Calculated properties

[rev-vdW-DF2] splitting of surface-bound BOC(CH3)(CHC(CH3)(O)) into surface-bound acac and one B adatom on the (100) face of Rh, acac: acetylacetonate: breaking B-O bond distance at the TS = 2.08 Å, ν_imag of the transition state (magnitude, slab frozen) = 247 1/cm, net Bader charge of the adsorbate at the transition state = -0.39 e, ZPE difference between transition state and initial state = -0.04 eV
[r²SCAN ΔSCF] HfZrO4 (space group Pc), Sc on Hf's site next to Ta on Hf's site, polar orthorhombic phase, Hf and Zr in alternate (001) planes, charge 0, atom: O with 1 Ta at 2.00 Å, 2 Zr at 2.12 to 2.25 Å and 1 Sc at 2.42 Å, 2.0 Å from the defect (remark: such values missed their lab check): O 1s core-level shift relative to the same site in the perfect crystal = 0.13 eV, ΔEB(O 1s) relative to the perfect-crystal O site average = 0.35 eV, initial-state O 1s binding-energy shift with respect to the corresponding site in the pristine crystal = 0.23 eV, final-state contribution to the O 1s core-level shift relative to the same site in the perfect crystal = -0.10 eV
[r2SCAN] substitutional Cl_Co at the coincidence boundary between B20 CoSi (001) and Ru (0001), substituting for Co 0.9 Å from the interface plane, one solute atom per 0.96 nm², matched at 5:15 surface cells, rotated by 11.6°, Ru strained by 2.5% and -1.4% (remark: not checked against measurements; an idealized interface, with no sites tried inside the Ru; r2SCAN probably overstates its magnetism; may not be fully relaxed; the host has moments that may be an artifact; the interface was relaxed in a higher electronic state; the solute relaxes over 1 Å off that site): solute binding energy relative to a substitutional site in bulk CoSi, negative if bound = -2.92 eV
[ωB97M-V//ωB97X-D3(BJ)] the gas-phase dissociative electron attachment e⁻ + MgCp(vinyl) → Mg(vinyl) + Cp⁻ (remark: not checked against measurements): minimum energy thermochemically required for the reaction at 0 K = 1.90 eV
[r²SCAN on r²SCAN+rVV10 geometries] Pt(111), with a quarter layer of O in fcc hollows (2×2), C atom (in C9H9O3Ru; bonded to O and Ru, and to Pt of the surface; C-O 1.17 Å, C-Ru 2.18 Å, C-surface Pt 2.02 Å) of the adsorbed product of the step Ru(dmbd)(CO)3 → C9H9O3Ru* + H* (Ru(dmbd)(CO)3 dissociates at a C-H bond of one of the diene's methyls; dmbd = 2,3-dimethylbutadiene), coverage 0.94 per nm² (remark: the program warned about the relaxation's electronic state; the product may have lower forms): Bader charge on C in the ground state = 0.90 e, QTAIM charge of C in the presence of the core hole, including the hole's charge = 0.25 e, gain in QTAIM electron population of the adsorbate due to the core hole (exaggerates the charge transfer) = 1.02
[rev-vdW-DF2] AlClI* → AlCl* + I* step on a η2-CuAl(001) slab with Al/Cu termination, Miller indices referred to axes b < c < a: breaking Al-I bond distance at the TS = 3.13 Å, ν_imag of the transition state (magnitude, slab frozen) = 40 1/cm, net Bader charge of the adsorbate at the transition state = -0.93 e, ZPE difference between transition state and initial state = -0.01 eV
[HSE06] wurtzite aluminium nitride, As_N center, net spin 1 μB at charge +1 and 0 μB at charge 0 (remark: such energies were too low in their lab check): vertical photoluminescence energy for electron capture at charge +1 = 3.50 eV, vertical absorption energy for exciting an electron from the defect at charge 0 to the conduction band = 5.07 eV, vertical emission energy for radiative capture of a hole by the defect in charge state 0 = 0.52 eV, vertical valence-band-to-defect transition energy, initial charge +1 = 2.09 eV
[HSE06] rutile SnO2 (space group P42/mnm), Zr on Sn's site, in its lowest form at each charge (remark: not checked against measurements): relaxation volume ΔV_rel of the 0 charge state = 2.5 Å^3, slope of the defect formation energy versus biaxial strain in the (001) plane (tensile positive) for charge state 0 = -33 meV/%, strain coefficient of the formation energy for uniaxial stress along [100], tension positive, charge state q = 0 = -7 meV/%